DFT results

formula; theory; remark; diffusion activation energy Q, including any defect formation [eV]
Zn diffusion in bulk hcp Ru; RPBE; the same calculation in r2SCAN missed its lab check; 4.40